Calculated properties

Within r²SCAN, an iodine interstitial defect in OsAl intermetallic in Pm-3m (minimum-energy configuration, I_Al plus kicked-out Al, I coordination 8 Os + 7 Al, off-lattice host Al, I2(g) as the I reservoir) (remark: not checked against measurements; the lowest interstitial has a host atom off its site, which may take a high barrier to reach; the small cell strains the interstitial, raising its energy) is found to have a solution energy (without zero-point energy) of 10.42 eV and a solution energy (with zero-point energy) of 10.45 eV.
Within rev-vdW-DF2, the band of the symmetric Mo-O stretch of O bonded to Mo and two Zr (mixed with the skeletal bend at Zr bonded to seven O; skeletal bend at Zr bonded to six O; one mode per cell) at the reacting site after the step O-H* + MoO2Cl2 → O-MoO2Cl* + HCl on hydroxylated monoclinic ZrO2(001), with 7.5 bridging OH per nm² (1.1 nm² cell) (remark: the product may have lower forms) is found to have a mean length of the stretching bonds of 2.002 Å.